Simulation summary

The reaction Hf(CF3COO)3* + F* → Hf vacancy + HfF(CF3COO)3(g) at a top Hf atom (originally bonded to 6 F) on HfF4(100) (1.52 nm² cell) was studied in r²SCAN+rVV10 (remark: not checked against measurements), where its energy change on desorption of the etch product equals 5.31 eV. Within HSE06-D3(BJ)//r²SCAN+rVV10, the reaction Al(NMe2)3* → Al vacancy + Al(NMe2)3(g) at a top Al atom (originally bonded to 2 O and 2 F) on amorphous Al2O3 with 7.2 F per nm² (1.11 nm² cell) (remark: not checked against measurements; a state may be metastable; one patch of a glass that a learned potential made; the surface is metastable, as it has a lower form) is found to have an energy change on desorption of the etch product of 3.16 eV. The reaction Hf(TMEDA)* + 4 F* → Hf vacancy + HfF4(TMEDA)(g) (TMEDA = tetramethylethylenediamine) at a top Hf atom (originally bonded to already come out onto the surface, 6.3 Å from its site, and has 6 F) on F-terminated m-HfO₂(1̄11) (18.3 F nm⁻²) (with surface reconstruction, 1.31 nm² surface cell) was studied in RPBE//r²SCAN+rVV10 (remark: not checked against measurements; the surface has many rebuilt forms, and lower ones may exist; the surface is metastable, as it has a lower form), where its energy change on desorption of the etch product equals 0.39 eV. Within r²SCAN+rVV10, the reaction Hf(py)* + 4 F* → Hf vacancy + HfF4(py)(g) (py = pyridine) at a top Hf atom (originally bonded to 6 F) on amorphous HfF₄ (periodic surface cell, 1.39 nm² in area) (remark: not checked against measurements; one site of one small amorphous model) is found to have an energy change on desorption of the etch product of 3.65 eV. The reaction Ga(CH3)2* + F* → Ga vacancy + GaF(CH3)2(g) at a top Ga atom (originally bonded to 5 F) on GaF3(01-12) at its fivefold site (2.01 nm² cell) was studied in HSE06-D3(BJ)//r²SCAN+rVV10 (remark: not checked against measurements; a state may be metastable), where its energy change on desorption of the etch product equals 2.49 eV. Within HSE06-D3(BJ)//r²SCAN+rVV10, the reaction GaI* + 2 F* → Ga vacancy + GaF2I(g) at a top Ga atom (originally bonded to 3 F and 2 O) on fluorinated β-Ga₂O₃(010) with 11.6 F/nm² (periodic surface cell, 1.37 nm² in area) (remark: not checked against measurements; the surface is metastable, as it has a lower form) is found to have an energy change on desorption of the etch product of 4.64 eV. The reaction AlCl2* + F* → Al vacancy + AlFCl2(g) at a top Al atom (originally bonded to 5 F) on amorphous AlF₃ (periodic surface cell, 1.39 nm² in area) was studied in rev-vdW-DF2//r²SCAN+rVV10 (remark: not checked against measurements; one site of one small amorphous model), where its energy change on desorption of the etch product equals 3.40 eV. Within r²SCAN+rVV10, the reaction Zr(CO)* + 4 F* → Zr vacancy + ZrF4(CO)(g) at a top Zr atom (originally bonded to 6 F) on β-ZrF4(-111) (1.80 nm² cell) (remark: not checked against measurements) is found to have an energy change on desorption of the etch product of 2.67 eV.